Simulation summary

According to RPBE on r2SCAN geometries, the Ni interstitial in RuSi (Pm-3m) (remark: not checked against measurements) has a solution energy (against bulk Ni) of 5.26 eV.
According to RPBE//r2SCAN+rVV10, the reaction GaH(g) → GaH* (adsorption of a growth species) on H-terminated InN(000-1) (H adatoms at 0.75 per surface atom, 1.30 nm² cell) (remark: not checked against measurements) has an adsorption energy (negative if bound) of -0.90 eV.
According to r2SCAN ΔSCF on r2SCAN+rVV10 geometries, a Zr atom (in C7H10NZr; bonded to N and 6 C, and to 2 O of the surface) of the adsorbed product of the step O-Zr(C5H5)(NMe2)2* → O-Zr(C5H5)(NMeCH2)* + HNMe2 (earlier: ZrCp(NMe2)3 binds at O-H and loses NMe2 as HNMe2) on hydroxylated (-111) face of monoclinic-phase ZrO2 bearing 4.5 bridging OH groups per square nanometer (adsorption density 0.75 nm⁻²) (remark: its lab check passed, but had no case like this; its calibration, in a metal, may not carry over; the product may have lower forms; less sure for a transition metal in a compound) has a core-level Zr 3d5/2 binding energy (from the vacuum level of the adsorbate-free surface, calibrated to one measured line) of 184.91 eV.
According to ωB97M-V//ωB97X-D3(BJ), gaseous MgCpCl (name: chloro(cyclopentadienyl)magnesium) has a C 2p share of the orbital emptied by vertical ionization of 96 % and a root-mean-square radius of the orbital emptied by vertical ionization of 1.7 Å.
At the PBE0-D3(BJ) on r2SCAN+rVV10 geometries level, the reaction Si-O + HBr → Si-Br + H-O of one molecule with one Si-O bond in amorphous SiO2 of ordinary density, built by bond switching (at one 1.6 Å bond picked as typical, with the attacked Si bonded to 4 O, and the leaving O to 2 Si at an angle of 147° to the bond) (remark: the same calculation in r2SCAN+rVV10 missed its lab check on reaction energies; the glass is a bond-switching model; the attacked bond doesn't fully break) shows a reaction energy (from the free gas and the empty glass, negative if favourable) of 1.46 eV.
At the optB86b-vdW level, 4-layer MoSe2 with AbA CaC AcA CaC stacking (site order: bottom to top, uppercase = anion) (remark: not checked against measurements; sensitive to the choice of valence shells) shows an interlayer binding energy (per interface) of 25.22 meV/Å².
At the RPBE//rev-vdW-DF2 level, CO-precovered Ir(211) (9.1 CO per nm²) with adsorbed CH2OH (A = 1.09 nm²) (remark: the same calculation in rev-vdW-DF2 missed its lab check on clean surfaces; the layer rearranges into a higher form than its reference, and a lower one may exist; an adsorbed state may be short-lived) shows a change in adsorption energy from the clean surface (positive if weaker) of 1.68 eV.
According to r²SCAN, an In atom (neighbours O at 2.08, 2.16, 2.20 and 2.29 Å; H at 1.73 Å; nearest metal In at 3.26 Å; 1.73 Å from the defect) at two interstitial H from a split H2 (charge 0; as one H on metal and a hydroxyl; the metals nearest to either H are In at 1.7 Å, Ga at 2.5 Å, In at 2.7 Å, In at 2.8 Å and In at 3.0 Å) in amorphous In-Ga oxide (In:Ga = 2:1) (remark: such values missed their lab check, which had only other elements; a learned potential made the glass) has a quadrupole coupling C_Q of ¹¹⁵In of -456 MHz and a field-gradient asymmetry η of 0.34.
According to HSE06 on r2SCAN geometries, an O atom (bonded to 2 Ga and 1 Zn at 1.82 to 1.91 Å) in amorphous In-Ga-Zn oxide (In:Ga:Zn = 1:2:1) (defect-free, quenched sample 8) (remark: such values missed their lab check; a learned potential made the glass) has a quadrupole coupling C_Q of ¹⁷O of 6.19 MHz.
According to CCSD(T)//ωB97X-D3(BJ), the gas-phase oxygen atom transfer reaction IrCl(CO)2 + N2O → IrOCl(CO)2 + N2 (remark: the same calculation in ωB97M-V missed its lab check on transition metals' reaction enthalpies; a ground state's spin is unsure; strong spin-orbit coupling is left out) has a reaction enthalpy at 298 K of -78.0 kJ/mol.
According to RPBE at r2SCAN's lattice, a pair made of Zn replacing Al and C replacing O in α-Al2O3 (charge +1, C1 symmetry, local vibrational mode: the only one) (remark: its lab check passed, but had no case like this; may lie within the host's longitudinal optical band) has a harmonic wavenumber of 903 cm-1.
At the rev-vdW-DF2 level, the transition state for diffusion of F into the Al-terminated θ-CuAl2(001) surface (F loading 9.6 atoms/nm² (7 per cell), one atom—the most weakly bound—between its preferred sites ≤ 2.15 Å and 2.15–5 Å deep, rest of the layer on the surface) (remark: the layer reconstructs the surface, and other reconstructions may be lower; a whole plane shifted sideways, so it may depend on the slab's size; the saddle leads to a state with a displaced host atom) shows a vibrational frequency of F in the fixed host (lower of two modes across the path) of 176 cm⁻¹ and a vibrational frequency of F in the fixed host (higher of two modes across the path) of 355 cm⁻¹.
At the r2SCAN+rVV10 level, an S atom (in C2H5S; bonded to C, and to 2 Y of the surface) of reacted EtSH (split into C2H5S (on Y) and H (on O)) on hydroxylated bixbyite Y2O3(111), with 3.1 bridging OH per nm² (coverage 0.52 per nm²) (remark: other products may be lower) shows a bond length S-C of 1.83 Å, a shortest bond length S-Y (to the surface) of 2.90 Å, a longest bond length S-Y (to the surface) of 2.92 Å and a height above the adsorbate-free surface's top heavy atom of 0.5 Å.
According to r²SCAN, Ir at the Σ9 symmetric tilt boundary with GB plane (114) and tilt axis [1-10] in bcc Mo (one segregated atom for every 0.84 nm² of boundary) (remark: this method missed its lab check) has a segregation energy from a substitutional site in bulk Mo (negative if bound) (most stable site) of -1.48 eV.
According to r2SCAN + Kubo-Greenwood on PBEsol geometries, antisite disorder in Al3Y (P6_3/mmc) (S_LRO = 0.75, versus 1 for the ordered crystal and 0 for random site occupancy, static ions, orientational average) (remark: not checked against measurements; the lattice partly rebuilt itself on relaxing) has a residual resistivity of 102 μΩ cm.
At the r²SCAN level, a 180° ferroelectric domain wall lying in the (10-10) plane of wurtzite CdSe ((10-10) inversion domain boundary, IDB* structure, εxx = εyy = -3% with z ∥ c) (remark: not checked against measurements; the functionals may have ended in unlike forms of the wall) shows a wall energy of 117.1 mJ/m².